Simulation summary

An F atom (in ClF2; bonded to Cl) of reacted ClF3 (split into ClF2 (on Hf and O) and F (on Hf)) on (001)-oriented monoclinic HfO2 after surface hydroxylation (7.6 × 10¹⁴ OH/cm² in bridging sites) (areal coverage of 0.95 per square nanometer) was studied in r²SCAN ΔSCF on r²SCAN+rVV10 geometries (remark: its lab check passed, but had no case like this; other products may be lower; less sure, as electrons probably drifted into a level that the hole pulls down), where its core-level F 1s binding energy (from the vacuum level of the adsorbate-free surface, calibrated to one measured line) equals 691.36 eV.